According to r2SCAN, SrPd4As3 (space group P4/mmm) has an interband imaginary permittivity ε″ at 3 eV of 8.9 and an interband imaginary permittivity ε″ at 5 eV of 6.1.
According to r2SCAN, cubic Co4InNb (space group #216) has a magnetization of 0.89 T and a spin polarization P at the Fermi energy of -88 %.
At the r2SCAN level, rhombohedral Fe6NPd12 (space group #166) shows a Fe atomic magnetic moment μ(Fe) of 3.23 μB and a N atomic magnetic moment μ(N) of 0.17 μB.
At the r2SCAN level, tetragonal GeScTi (space group #139) shows a ⟨V_Bader⟩(Sc) of 12.3 Å³, a ⟨V_Bader⟩(Ti) of 14.2 Å³ and a ⟨V_Bader⟩(Ge) of 29.5 Å³.
At the HSE06 level, tetragonal Ba2InMoO6 (space group #139) shows a theoretical bandgap of 1.65 eV.
According to r²SCAN shifted to the HSE06 gap, orthorhombic AlMnS4Sc (space group #74) has an a-axis refractive index at 589 nm of 2.62, a refractive index at 589 nm for light polarized along b of 2.69 and a refractive index along the c axis at 589 nm of 2.69.
At the r²SCAN+rVV10 level, rhombohedral Cl3RhTe6 (space group #167) shows a rhodium electric field gradient (Vzz) of -1.87 ×10²¹ V/m², a Rh-site field-gradient asymmetry parameter of 0.00, a tellurium electric field gradient (Vzz) of 55.8 ×10²¹ V/m², a Te-site field-gradient asymmetry parameter of 0.60, a chlorine electric field gradient (Vzz) of -9.30 ×10²¹ V/m² and a Cl-site field-gradient asymmetry parameter of 0.10.
At the r²SCAN+rVV10 shifted to the HSE06 gap level, BaCdSiSe4 (space group Ama2) shows an a-axis refractive index at 589 nm of 2.38, a refractive index at 589 nm for light polarized along b of 2.46 and a refractive index along the c axis at 589 nm of 2.54.